| formula | theory | result |
|---|---|---|
| cubic FeCo(110)/tetragonal SrTiN2(001) junction | r2SCAN+rVV10 | shortest distance across 1.97 Å; interface dipole 3.26 eV |
| cubic Ag(100)/cubic RuSi(100) junction | r2SCAN+rVV10 | shortest distance across 2.48 Å; interface dipole -0.451 eV |
| hexagonal Ti3Al(10-10)/monoclinic ZrO2(110) junction | r2SCAN+rVV10 | shortest distance across 2.00 Å; interface dipole 0.650 eV |
| cubic Cu(110)/orthorhombic ScAlO3(100) junction | r2SCAN+rVV10 | shortest distance across 2.07 Å; interface dipole 0.823 eV |
| hexagonal Na3P(0001)/cubic Si(111) junction, fit 2 | r2SCAN+rVV10 | shortest distance across 2.37 Å |
| cubic Ca(111)/4H SiC(10-10) junction | r2SCAN+rVV10 | shortest distance across 2.32 Å; interface dipole -2.27 eV |
| P-3m1 Ti2O(0001) on P41212 SiO2(001), fit 4 | r2SCAN+rVV10 | shortest distance across 2.00 Å |
| hexagonal Pd2Si(11-21)/orthorhombic GdScO3(110) junction | r2SCAN+rVV10 | shortest distance across 1.66 Å; interface dipole 2.54 eV |